Computed values

Compound  Space group  Case  Method  Remark  Result
Cd₄SeS₃  Amm2  -  HSE06 hybrid DFT  -  alloy formation enthalpy from the P42/mnm parent compounds CdSe and CdS 4.678 meV/atom
(0 1 0) MoHfTi₂C₄ surface  C2/m  4.6 Å film  HSE06 hybrid DFT  -  theoretical band gap E_g 0.00 eV
Nb₂CN  P3m1  neutral Hᵢ center, 32-atom cell, from the pure elements  mBEEF  doubtful: it includes the strain energy of another functional's geometry  formation energy 1.52 eV
Cd₅STe₄  Cm  Li_Cd center (site 1 of 5), 1 in 15  SevenNet-l3i5 (machine-learned potential)  -  substitution energy -0.64 eV